First-principles data

Formula; Space group; Case; Functional; Remark; Result
orthorhombic LaY2TaO7; #63; holes; r2SCAN + spin-orbit coupling; -; "S (900 K, doping 1e+18 cm⁻³) 746 μV/K; S (900 K, doping 1e+19 cm⁻³) 548 μV/K; S (900 K, doping 1e+20 cm⁻³) 352 μV/K; S (900 K, doping 1e+21 cm⁻³) 170 μV/K"
orthorhombic YPdAs; #62; electrons; HSE06 + spin-orbit coupling; -; "S (900 K, doping 1e+18 cm⁻³) -13 μV/K; S (900 K, doping 1e+19 cm⁻³) -23 μV/K; S (900 K, doping 1e+20 cm⁻³) -106 μV/K; S (900 K, doping 1e+21 cm⁻³) -102 μV/K"
monoclinic CsHS2O6F2; #15; holes; r2SCAN + spin-orbit coupling; The holes are so heavy that they may hop rather than move in bands, which the calculation assumes; "S (900 K, doping 1e+18 cm⁻³) 792 μV/K; S (900 K, doping 1e+19 cm⁻³) 593 μV/K; S (900 K, doping 1e+20 cm⁻³) 394 μV/K; S (900 K, doping 1e+21 cm⁻³) 190 μV/K"
triclinic ZnAl2Te3Se; #1; holes; HSE06 + spin-orbit coupling; -; "S (900 K, doping 1e+18 cm⁻³) 677 μV/K; S (900 K, doping 1e+19 cm⁻³) 480 μV/K; S (900 K, doping 1e+20 cm⁻³) 292 μV/K; S (900 K, doping 1e+21 cm⁻³) 135 μV/K"
orthorhombic ZnCrO4; #63; electrons; r2SCAN + spin-orbit coupling; -; "S (900 K, doping 1e+18 cm⁻³) -801 μV/K; S (900 K, doping 1e+19 cm⁻³) -603 μV/K; S (900 K, doping 1e+20 cm⁻³) -406 μV/K; S (900 K, doping 1e+21 cm⁻³) -216 μV/K"
trigonal AlGeO3; #162; electrons; r2SCAN + spin-orbit coupling; -; "S (900 K, doping 1e+18 cm⁻³) -534 μV/K; S (900 K, doping 1e+19 cm⁻³) -338 μV/K; S (900 K, doping 1e+20 cm⁻³) -158 μV/K"
AgBSe2; P-1; electrons; r2SCAN + spin-orbit coupling; -; "S (900 K, doping 1e+18 cm⁻³) -576 μV/K; S (900 K, doping 1e+19 cm⁻³) -386 μV/K; S (900 K, doping 1e+20 cm⁻³) -202 μV/K; S (900 K, doping 1e+21 cm⁻³) -61 μV/K"
monoclinic C6H4CdN4S2; #11; holes; r2SCAN + spin-orbit coupling; -; "S (900 K, doping 1e+18 cm⁻³) 770 μV/K; S (900 K, doping 1e+19 cm⁻³) 571 μV/K; S (900 K, doping 1e+20 cm⁻³) 373 μV/K; S (900 K, doping 1e+21 cm⁻³) 174 μV/K"
rhombohedral ordered Cd0.2Zn0.8Se; #160; holes; r2SCAN + spin-orbit coupling; -; "S (900 K, doping 1e+18 cm⁻³) 604 μV/K; S (900 K, doping 1e+19 cm⁻³) 408 μV/K; S (900 K, doping 1e+20 cm⁻³) 226 μV/K; S (900 K, doping 1e+21 cm⁻³) 101 μV/K"
perovskite SrTaO2N; I4/mcm; holes; HSE06 + spin-orbit coupling; -; "S (900 K, doping 1e+18 cm⁻³) 673 μV/K; S (900 K, doping 1e+19 cm⁻³) 476 μV/K; S (900 K, doping 1e+20 cm⁻³) 286 μV/K; S (900 K, doping 1e+21 cm⁻³) 137 μV/K"
triclinic ordered Hf0.5Ti0.5O2; #1; holes; r2SCAN + spin-orbit coupling; -; "S (900 K, doping 1e+18 cm⁻³) 859 μV/K; S (900 K, doping 1e+19 cm⁻³) 660 μV/K; S (900 K, doping 1e+20 cm⁻³) 462 μV/K; S (900 K, doping 1e+21 cm⁻³) 268 μV/K"
BiSe2; C2/m; electrons; r2SCAN + spin-orbit coupling; The undoped crystal's own electrons and holes change the coefficient by 10 μV/K or more up to 10¹⁹ per cm³ at 600 K and up to 10¹⁹ at 900 K, and the second set's often at heavier doping and lower temperature too. Those values hang on the gap, and on giving electrons and holes the same relaxation time. r2SCAN usually makes a gap too narrow. HSE06 gives these bands a gap of 0.45 eV; "S (900 K, doping 1e+18 cm⁻³) -51 μV/K; S (900 K, doping 1e+19 cm⁻³) -128 μV/K; S (900 K, doping 1e+20 cm⁻³) -155 μV/K"
monoclinic BaAuSe3; #11; holes; r2SCAN + spin-orbit coupling; The undoped crystal's own electrons and holes change the coefficient by 10 μV/K or more up to 10²¹ per cm³ at 300 K, up to 10²¹ at 600 K and up to 10²¹ at 900 K, and the second set's often at heavier doping and lower temperature too. Those values, of which some even have their sign reversed, hang on the overlap, and on giving electrons and holes the same relaxation time. r2SCAN can close a real gap. HSE06 gives these bands no gap; "S (900 K, doping 1e+18 cm⁻³) 1 μV/K; S (900 K, doping 1e+19 cm⁻³) 1 μV/K; S (900 K, doping 1e+20 cm⁻³) 0 μV/K; S (900 K, doping 1e+21 cm⁻³) -14 μV/K"
orthorhombic Sr(BH4)2; #60; electrons; r2SCAN + spin-orbit coupling; -; "S (900 K, doping 1e+18 cm⁻³) -727 μV/K; S (900 K, doping 1e+19 cm⁻³) -529 μV/K; S (900 K, doping 1e+20 cm⁻³) -332 μV/K; S (900 K, doping 1e+21 cm⁻³) -147 μV/K"
tetragonal double perovskite Sr2CaWO6; -; holes; HSE06 + spin-orbit coupling; -; "S (900 K, doping 1e+18 cm⁻³) 899 μV/K; S (900 K, doping 1e+19 cm⁻³) 700 μV/K; S (900 K, doping 1e+20 cm⁻³) 502 μV/K; S (900 K, doping 1e+21 cm⁻³) 304 μV/K"
PbIF; P4/nmm; holes; HSE06 + spin-orbit coupling; -; "S (900 K, doping 1e+18 cm⁻³) 754 μV/K; S (900 K, doping 1e+19 cm⁻³) 556 μV/K; S (900 K, doping 1e+20 cm⁻³) 362 μV/K; S (900 K, doping 1e+21 cm⁻³) 190 μV/K"
triclinic TlC6OF5; #2; electrons; r2SCAN + spin-orbit coupling; -; "S (900 K, doping 1e+18 cm⁻³) -598 μV/K; S (900 K, doping 1e+19 cm⁻³) -400 μV/K; S (900 K, doping 1e+20 cm⁻³) -210 μV/K; S (900 K, doping 1e+21 cm⁻³) -67 μV/K"
monoclinic Sr2Zn2As3; #12; holes; r2SCAN + spin-orbit coupling; The undoped crystal's own electrons and holes change the coefficient by 10 μV/K or more up to 10¹⁹ per cm³ at 600 K and up to 10¹⁹ at 900 K, and the second set's often at heavier doping and lower temperature too. Those values hang on the gap, and on giving electrons and holes the same relaxation time. r2SCAN usually makes a gap too narrow. HSE06 gives these bands a gap of 0.65 eV; "S (900 K, doping 1e+18 cm⁻³) 23 μV/K; S (900 K, doping 1e+19 cm⁻³) 120 μV/K; S (900 K, doping 1e+20 cm⁻³) 184 μV/K; S (900 K, doping 1e+21 cm⁻³) 33 μV/K"
monoclinic AgBiO2; #11; holes; HSE06 + spin-orbit coupling; -; "S (900 K, doping 1e+18 cm⁻³) 797 μV/K; S (900 K, doping 1e+19 cm⁻³) 599 μV/K; S (900 K, doping 1e+20 cm⁻³) 401 μV/K; S (900 K, doping 1e+21 cm⁻³) 208 μV/K"
monoclinic SrGeO3; #15; electrons; r2SCAN + spin-orbit coupling; -; "S (900 K, doping 1e+18 cm⁻³) -528 μV/K; S (900 K, doping 1e+19 cm⁻³) -332 μV/K; S (900 K, doping 1e+20 cm⁻³) -151 μV/K"
CuAlGeTe4; I-4; holes; HSE06 + spin-orbit coupling; -; "S (900 K, doping 1e+18 cm⁻³) 177 μV/K; S (900 K, doping 1e+19 cm⁻³) 397 μV/K; S (900 K, doping 1e+20 cm⁻³) 239 μV/K; S (900 K, doping 1e+21 cm⁻³) 103 μV/K"
trigonal SrCu2GeS4; #154; electrons; r2SCAN + spin-orbit coupling; -; "S (900 K, doping 1e+18 cm⁻³) -656 μV/K; S (900 K, doping 1e+19 cm⁻³) -458 μV/K; S (900 K, doping 1e+20 cm⁻³) -264 μV/K; S (900 K, doping 1e+21 cm⁻³) -92 μV/K"
monoclinic ordered ZnSnSb0.5As1.5; #5; electrons; HSE06 + spin-orbit coupling; -; "S (900 K, doping 1e+18 cm⁻³) -274 μV/K; S (900 K, doping 1e+19 cm⁻³) -191 μV/K; S (900 K, doping 1e+20 cm⁻³) -142 μV/K"
normal spinel Mg2SnO4; -; holes; HSE06 + spin-orbit coupling; -; "S (900 K, doping 1e+18 cm⁻³) 855 μV/K; S (900 K, doping 1e+19 cm⁻³) 657 μV/K; S (900 K, doping 1e+20 cm⁻³) 459 μV/K; S (900 K, doping 1e+21 cm⁻³) 263 μV/K"
trigonal SrCd2As2; #164; electrons; HSE06 + spin-orbit coupling; -; "S (900 K, doping 1e+18 cm⁻³) -407 μV/K; S (900 K, doping 1e+19 cm⁻³) -238 μV/K; S (900 K, doping 1e+20 cm⁻³) -121 μV/K"
Ba2ZnZrS5; Cmc21; holes; r2SCAN + spin-orbit coupling; The undoped crystal's own electrons and holes change the coefficient by 10 μV/K or more up to 10¹⁸ per cm³ at 900 K, and the second set's often at heavier doping and lower temperature too. Those values hang on the gap, and on giving electrons and holes the same relaxation time. r2SCAN usually makes a gap too narrow. HSE06 gives these bands a gap of 1.78 eV; "S (900 K, doping 1e+18 cm⁻³) 675 μV/K; S (900 K, doping 1e+19 cm⁻³) 541 μV/K; S (900 K, doping 1e+20 cm⁻³) 345 μV/K; S (900 K, doping 1e+21 cm⁻³) 165 μV/K"
rhombohedral ScF3; #167; holes; r2SCAN + spin-orbit coupling; The holes are so heavy that they may hop rather than move in bands, which the calculation assumes; "S (900 K, doping 1e+18 cm⁻³) 918 μV/K; S (900 K, doping 1e+19 cm⁻³) 720 μV/K; S (900 K, doping 1e+20 cm⁻³) 522 μV/K; S (900 K, doping 1e+21 cm⁻³) 323 μV/K"
triclinic ZnIn3AsSe4; #1; holes; HSE06 + spin-orbit coupling; -; "S (900 K, doping 1e+18 cm⁻³) 666 μV/K; S (900 K, doping 1e+19 cm⁻³) 469 μV/K; S (900 K, doping 1e+20 cm⁻³) 277 μV/K; S (900 K, doping 1e+21 cm⁻³) 119 μV/K"
monoclinic Y2Ge2O7; #12; holes; r2SCAN + spin-orbit coupling; -; "S (900 K, doping 1e+18 cm⁻³) 843 μV/K; S (900 K, doping 1e+19 cm⁻³) 645 μV/K; S (900 K, doping 1e+20 cm⁻³) 447 μV/K; S (900 K, doping 1e+21 cm⁻³) 251 μV/K"
orthorhombic Ag2SnSe3; #44; holes; r2SCAN + spin-orbit coupling; The undoped crystal's own electrons and holes change the coefficient by 10 μV/K or more up to 10²⁰ per cm³ at 300 K, up to 10²⁰ at 600 K and up to 10²⁰ at 900 K, and the second set's often at heavier doping and lower temperature too. Those values, of which some even have their sign reversed, hang on the overlap, and on giving electrons and holes the same relaxation time. r2SCAN can close a real gap; "S (900 K, doping 1e+18 cm⁻³) -34 μV/K; S (900 K, doping 1e+19 cm⁻³) -27 μV/K; S (900 K, doping 1e+20 cm⁻³) 40 μV/K; S (900 K, doping 1e+21 cm⁻³) 71 μV/K"
orthorhombic Ag3PSe4; #31; electrons; r2SCAN + spin-orbit coupling; The undoped crystal's own electrons and holes change the coefficient by 10 μV/K or more up to 10¹⁸ per cm³ at 900 K, and the second set's often at heavier doping and lower temperature too. Those values hang on the gap, and on giving electrons and holes the same relaxation time. r2SCAN usually makes a gap too narrow. HSE06 gives these bands a gap of 1.40 eV; "S (900 K, doping 1e+18 cm⁻³) -406 μV/K; S (900 K, doping 1e+19 cm⁻³) -257 μV/K; S (900 K, doping 1e+20 cm⁻³) -128 μV/K"
monoclinic Al2O3; #12; electrons; r2SCAN + spin-orbit coupling; -; "S (900 K, doping 1e+18 cm⁻³) -528 μV/K; S (900 K, doping 1e+19 cm⁻³) -332 μV/K; S (900 K, doping 1e+20 cm⁻³) -151 μV/K"